r2SCAN on an unrelaxed geometry taken from a crystal gives gaseous Fe(C13H15N2)2 (C13H15N2 has SMILES CC(C)(C)[N-]c1cccc2cccnc12) (from the C2/c polymorph, 4 formula units per primitive cell) an energy gap E(S = 1) − E(S = 2) of 81 kJ mol⁻¹ and an energy gap E(S = 0) − E(S = 2) of 163 kJ mol⁻¹. HSE06 hybrid DFT predicts that Y on Hf's site in HfO2 [Pca21] (charge +1, spin 1, about C1 symmetry, nucleus: O with 3 Hf at 2.06 to 2.30 Å and 1 O at 2.32 Å, 2.81 Å from the atom with the most spin) (remark: a lower, rearranged state exists; the defect's images may have set the spin's place; the electron may be partly the host's own) has a PAW-sphere p spin population of the atom of 0.310 electrons. DD-RSH-CAM gives Fe replacing Zn (FeZn) in ordered Mg0.5Zn0.5Se [P-4m2, tetragonal] (atomically ordered alloy) (remark: less sure for a partly filled d or f shell; this method missed its lab check) a (1+/0) donor level above the valence band of 0.91 eV and a (1+/0) donor level below the conduction band of 2.84 eV. RPBE//rev-vdW-DF2 gives the reaction Ru(C6H6)(tmm)* → Ru(cyclo[CCHCHCHCHCH])(tmm)* + H* on Ru(0001) precovered with 3.1 tmm per nm² (1.59 nm² cell, tmm: trimethylenemethane) (remark: the barrier may be too high, as the path starts above the reactants' lowest state) an energy of the activated complex relative to the reactant in the gas phase of 3.86 eV.